Calculated properties

crystal & case & theory & remark & result \\
\hline
H-covered Si(110) with one adatom bound to each topmost Si & etch step (*Si)(*SiH)2Si(NH2) + H2O(g) → (*Si)(*SiH)Si(NH2)(OH) + *SiH2 (H2O breaking the Si-Si chain bond), A_cell = 1.25 nm² & rev-vdW-DF2//r2SCAN+rVV10 & r2SCAN+rVV10 missed its lab check on barriers & forward barrier from the adsorbed state 2.09 eV; ETS (relative to separated reactants) 1.80 eV; reverse barrier height 1.40 eV \\
hydroxylated (101) surface of α-cristobalite SiO2, 4.9 OH nm⁻², all single silanols & reaction O-Y(C5H5)2* + O3 → O-Y(C5H5)(C5H5O3)* (oxidant's insertion; following O-H* + YCp3 → O-Y(C5H5)2* + CpH; the grafted Y is bonded to one O and one OH of the surface), in-plane supercell area 1.63 nm² & r2SCAN+rVV10 & not checked against measurements; one determinant describes ozone poorly & Ea (relative to the adsorbed state) 0.16 eV; TS energy vs. separated reactants -0.46 eV; activation energy of the reverse reaction 0.72 eV \\
hydroxylated m-HfO2(001) (7.6 bridging OH nm⁻²) & reaction O-H* + O-Zr(NMe2)3* → (O)2Zr(NMe2)2* + HNMe2 (later ligand exchange; following O-H* + Zr(NMe2)4 → O-Zr(NMe2)3* + HNMe2; the grafted Zr is bonded to two O and one OH of the surface), A_cell = 1.06 nm² & RPBE//r2SCAN+rVV10 & r2SCAN+rVV10 missed its lab check on barriers & activation energy Ea 0.42 eV; reverse barrier height measured from the adsorbed product state 1.18 eV; overall barrier height including desorption, max(Ej − Ei) over all states i and later states j 0.42 eV \\
Ge(001)-(2×1):H surface, apart from the reacting sites & reaction C2H5* → H* + C2H4(g) (β-hydride elimination; the group's β H atom goes to the Ge atom that bore the alkyl) at the two atoms of one dimer (Ge-C2H5 and Ge-H), in-plane supercell area 2.56 nm² & HSE06-D3(BJ)//r2SCAN+rVV10 & not checked against measurements; a lower path may exist; other bonds change too & forward activation energy 3.49 eV; reverse reaction barrier relative to the adsorbed product state 0.86 eV \\